We ran r2SCAN on the (010) facet of CsDyBeTe3 in No. 63 and found that its surface formation energy is 0.21 J m⁻².